{"compound": "initially bare NiSi(010) surface (Pnma, shortest axis b) at an adsorbed N coverage of 7.1 nm⁻²", "system": "cell area 1.13 nm²", "method": "r2SCAN+rVV10", "remark": "a rebuilt layer, which a real surface needn't reach; from a provisional projection; the starting surface has a lower form", "mean ICOHP before surface modification of the Si–Ni and Si–Si backbonds that stay unbroken (surface Si that binds 2 of the added N atoms) [eV]": -2.40, "ICOHP averaged over the intact back bonds from surface Si carrying 2 added N to its Ni and Si neighbors, after modification [eV]": -1.84}